We ran r2SCAN with HSE06 band edges on Zn-site W in zinc blende ZnS (best-case growth conditions for incorporation, μ_W = 0 eV and μ_Zn = -0.61 eV with the elemental standard states as zero) (remark: not checked against measurements) and found that its formation energy with Fermi level at valence band top (charge +2) is 0.16 eV, its formation energy with Fermi level at valence band top (charge +1) is 1.74 eV, its formation energy with Fermi level at valence band top (charge 0) is 4.09 eV, its formation energy with Fermi level at valence band top (charge -1) is 7.73 eV, its formation energy with Fermi level at valence band top (charge -2) is 10.94 eV and its formation energy with Fermi level at valence band top (charge -3) is 14.97 eV. We ran HSE06 hybrid DFT on Na on Al's site in YAG (Y3Al5O12) (space group Ia-3d) (on the 16a site with 6 O neighbours at a mean 1.92 Å) and found that its distance from the Na atom to its nearest neighbour, O (charge 0) is 2.08 Å, its displacement of the Na atom from the lattice site (charge 0) is 0.29 Å, its distance from the Na atom to its nearest neighbour, O (charge -2) is 2.20 Å and its displacement of the Na atom from the lattice site (charge -2) is 0.00 Å. We ran HSE06-D3//r2SCAN+rVV10 on NH2 on the clean SrO-terminated tetragonal SrTiO3(001) surface (non-dissociative adsorption, θ = 0.83 nm⁻²) (remark: not checked against measurements; the real surface's reconstruction is left out) and found that its adsorption energy (negative if bound) is -0.62 eV. We ran rev-vdW-DF2 on the reaction Al(CH3CH(CH2)CH3)(Cp)* → Al(Cp)* + CH3CH(CH2)CH3* on Al/Cu-terminated θ-CuAl2(101) and found that its Al-C distance in the transition state (breaking bond) is 2.41 Å, its magnitude of the transition state's imaginary frequency (rigid slab) is 87 cm-1, its net Bader charge on the adsorbate in the transition state is 0.04 e and its zero-point correction to the forward barrier is -0.01 eV. When Li solute at the Σ5(310)[001] STGB in fcc Cu (area per solute atom of 0.81 nm²) is calculated with DFT (PBEsol) (remark: only its sign in r2SCAN was checked against measurements), the Rice-Wang change in the work of separation per solute atom (negative if embrittling) (solute left where the cleavage finds it) is -0.22 eV. We ran binary-encounter-Bethe (BEB) theory on G0W0 levels//ωB97X-D3(BJ) on gaseous ZnCl2(OH2) (name: aquadichlorozinc) (remark: not checked against measurements) and found that its electron-impact ionization rate coefficient (Maxwellian electrons, kT = 2 eV) is 2.4e-16 m³/s, its electron-impact ionization rate coefficient (Maxwellian electrons, kT = 3 eV) is 2.3e-15 m³/s, its electron-impact ionization rate coefficient (Maxwellian electrons, kT = 5 eV) is 1.6e-14 m³/s and its electron-impact ionization rate coefficient (Maxwellian electrons, kT = 10 eV) is 8.2e-14 m³/s. We ran PW6B95-D3(BJ)//ωB97X-D3(BJ) on the reactant complex of the gas-phase ligand exchange Al(CH3CH(CH3)O)(CH3)2 + SiCl(CH3)3 → Al(CH3)2Cl + Si(CH3)3(OCH(CH3)2) (singlet) (remark: not checked against measurements) and found that its enthalpy at 298 K relative to the separated reactants is -41.1 kJ/mol. We ran HSE06 hybrid DFT on interstitial Zr diffusion in hafnon (hafnium(IV) silicate) (path: the lowest for long-range travel along one line, charge +4) (remark: a rival form or path lies close; not checked against measurements) and found that its migration volume (positive if pressure raises the barrier) is 2.1 Å³, its slope of the migration barrier with tensile biaxial strain in the (001) plane is -331 meV/% and its slope of the migration barrier with tensile strain under uniaxial stress along [100] is -157 meV/%. When anatase TiO2 (I41/amd) with Sn on 3.12% of the Ti sites (9.1×10²⁰ cm⁻³) (periodic array of neutral dopants, at the undoped r2SCAN lattice, no spin-orbit coupling) is calculated with r2SCAN meta-GGA (remark: not checked against measurements), the number of free carriers per dopant in the host's bands is 0.00. We ran r2SCAN meta-GGA on the F-doped (11-23)[1-100] symmetric tilt GB in hcp Ru (preferred interstitial site, areal solute density 1/0.83 nm⁻²) (remark: this method missed its lab check) and found that its segregation energy from a substitutional site in bulk Ru (negative if bound) is -1.74 eV. We ran r2SCAN+rVV10 on the reaction Si-N + H2S → Si-SH + H-N of one molecule with one Si-N bond in Si2N2O with an amorphous structure (N bound to 3 Si is displaced from Si with 3 N and 1 O ligands, at a single representative 1.69 Å bond forming Si–N–Si angles of 121° and 139°) (remark: not checked against measurements; a learned potential made the glass; other bonds change too) and found that its energy of the molecule beside the bond before it reacts (relative to the free gas and the empty glass) is 2.82 eV. We ran LAK on r2SCAN geometries on a Zn atom (bonded to 4 O at 1.96 to 2.03 Å) in a-InZnO (In:Zn = 1:2) (defect-free, melt-quenched sample 5) (remark: such values missed their lab check; a learned potential made the glass) and found that its quadrupole coupling C_Q of ⁶⁷Zn is 21.4 MHz. We ran rev-vdW-DF2 on the reaction Ti(CH3)Cl3* → Ti(CH2)Cl3* + H* on Al-terminated γ-TiAl(110) precovered with 3.7 CH3CH(CH2)CH3 per nm² (periodic surface cell of 1.37 square nanometres) (remark: the barrier may be too high, as the path starts above the reactants' lowest state; the surface itself rearranges; the layer rearranges into a higher form than its reference, and a lower one may exist; may include a further rebuilding of the surface) and found that its C-H distance in the transition state (breaking bond) is 1.48 Å, its magnitude of the transition state's imaginary frequency (rigid slab) is 1055 cm-1, its net Bader charge on the adsorbate in the transition state is -2.42 e and its zero-point correction to the forward barrier is -0.18 eV. When an O vacancy capturing one H in amorphous In-Ge-O (In:Ge = 5:1) (charge state -1, H bonded to In (1.74 Å), closest O 2.74 Å away from H) is calculated with r2SCAN meta-GGA (remark: a learned potential made the glass; this method's wavenumbers just missed their lab check), the highest harmonic wavenumber of H is 1700 cm-1 and the Bader charge of H is -0.37 e. We ran HSE06 ΔSCF on r2SCAN+rVV10 geometries on a C atom (in a molecule with no bond to the surface; bonded to 3 H and N) of intact adsorbed HNEtMe on amorphous SiO2 with a surface OH density of 4.1 nm⁻² (coverage 0.69 × 10¹⁴ cm⁻²) (remark: not checked against measurements; one small patch, and a learned potential made the glass; the surface is metastable, as it has a lower form; at best metastable, as a reacted form is lower) and found that its core-level C 1s binding-energy shift (relative to C bonded to 3 H and N in gaseous HNEtMe) is 0.11 eV. When a substrate-free ZrO2 film 6 cation layers thick, cut parallel to the (001) plane of the monoclinic P21/c crystal ((2×1) slab cell, clean, 1 Sr-for-Zr substitution and 1 V_O per 54 Å² surface unit cell, dopants at the slab centre) is calculated with one-shot HSE06 on r2SCAN+rVV10 orbitals and geometries (remark: not checked against measurements; the doped film is only metastable), the solution energy (taking up rock-salt SrO and giving off monoclinic ZrO2) is 1.102 eV per Sr. When an ordered monolayer of the phosphonic acid C6H7O3P (R-PO(OH)2 → RPO3H* + H*, R = phenyl, H* on a surface anion) on bare rutile SnO2(110) is calculated with r2SCAN+rVV10 on rev-vdW-DF2 geometries (remark: this kind of calculation missed its lab check; sensitive to the slab's thickness; at one density or more, not every molecule is bonded to the surface; at one density or more, protons moved, so the layer isn't quite the equation's product; at one density or more, a proton has passed between the heads, so the equation gives their average form), the packing density with the lowest energy per molecule (out of 2.33, 3.11 and 4.66) is 2.33 molecules/nm². When Ga-site Pd in zinc blende gallium monophosphide (space group F-43m, No. 216) (charge 0, spin 3/2, about Td symmetry, nucleus: P with 1 Pd at 2.36 Å and 3 Ga at 2.36 Å, 2.36 Å from the atom with the most spin, mean of 4 alike) is calculated with r2SCAN on HSE06 geometries (remark: the ground state is unsure), the net spin on the atom (in its Voronoi cell) is 0.307 electrons. We ran PBEsol on HSE06 geometries on O-site Cl paired with an O-site vacancy in monoclinic zirconium(IV) oxide (space group P2_1/c, No. 14) (charge +2, spin 1/2, on the O site with 3 Zr at a mean 2.09 Å and the O site with 3 Zr at a mean 2.09 Å, about C1 symmetry, nucleus: Zr with 5 O at 2.02 to 2.14 Å and 1 Cl at 2.43 Å, 3.61 Å from the atom with the most spin) (remark: not checked against measurements; the sign means little, as η is near 1) and found that its quadrupole coupling eQVzz/h of ⁹¹Zr is 49.8 MHz. When an ordered monolayer of the carboxylic acid C9H18O2 (R-COOH → RCOO* + ½ H2, R = octyl) on Al(111) (clean surface) (grafting density 3.63 molecules/nm², 1 per simulation cell) is calculated with rev-vdW-DF2, the number of gauche bonds in the tails is 0 per cell, the mean number of bonds to the surface is 2 per molecule and the mean bond length from the molecule's O to the surface's Al is 1.92 Å. When an O atom (bonded to 3 In and 1 Zn; 2.99 Å from the defect) at an O vacancy holding one H (charge +1; as H on metal; the missing O was bonded to 2 In and 1 Ga; nearest metals Ga at 1.8 Å, In at 2.1 Å, In at 2.6 Å, In at 3.2 Å and In at 3.7 Å) in amorphous phase of In-Ga-Zn-O with 3:1:1 cation stoichiometry is calculated with r2SCAN meta-GGA (remark: not checked against measurements; a learned potential made the glass; without the cell's charged background, about 0.2 eV higher per unit of positive charge; with the core hole its sign may differ), the initial-state O 1s binding-energy shift (relative to its element's mean in the defect-free film) is 0.18 eV and the initial-state O 1s binding-energy shift (relative to the same atom without the defect) is 0.23 eV. When Sr on Hf's site next to Y on Hf's site in HfO2 (space group Pca21) (charge 0, spin 1/2, about C1 symmetry, nucleus: O with 3 Hf at 2.06 to 2.22 Å and 1 O at 2.33 Å, 2.33 Å from the atom with the most spin) is calculated with HSE06 hybrid DFT (remark: a lower, rearranged state exists; the electron may be partly the host's own), the isotropic ¹⁷O hyperfine coupling a is -42.0 MHz, the axial ¹⁷O hyperfine coupling b (A∥ = a + 2b) is -37.8 MHz, the quadrupole coupling eQVzz/h of ¹⁷O is -3.29 MHz, the field-gradient asymmetry η is 0.66, the net spin on the atom (in its Voronoi cell) is 0.226 electrons and the net s spin on the atom (in its PAW sphere) is 0.007 electrons. When an O atom (bonded to 4 Ga; to 3 Ga without the defect; 3.36 Å from the defect) at interstitial H (charge -1; as a hydroxyl; nearest metals Zn at 2.2 Å, Ga at 2.6 Å, Ga at 2.7 Å, Ga at 2.8 Å and Ga at 2.9 Å) in a-GaZnO (Ga:Zn = 5:1) is calculated with r2SCAN meta-GGA (remark: not checked against measurements; a learned potential made the glass; metals trap two of the electrons; includes a lasting rearrangement of the glass; without the cell's charged background, about 0.2 eV higher per unit of positive charge; with the core hole its sign may differ), the initial-state O 1s binding-energy shift (relative to its element's mean in the defect-free film) is 0.30 eV and the initial-state O 1s binding-energy shift (relative to the same atom without the defect) is 0.62 eV. When a Zn atom (bonded to 4 O; 3.79 Å from the defect) at an O vacancy (charge +2; the missing O was bonded to 2 In and 2 Zn; nearest metals Zn at 2.3 Å, In at 2.3 Å, In at 2.4 Å, Zn at 2.9 Å and Zn at 3.2 Å) in amorphous phase of In-Ga-Zn-O with 1:1:2 cation stoichiometry is calculated with LAK on r2SCAN geometries (remark: such values missed their lab check; a learned potential made the glass; includes a lasting rearrangement of the glass), the quadrupole coupling C_Q of ⁶⁷Zn is -27.4 MHz.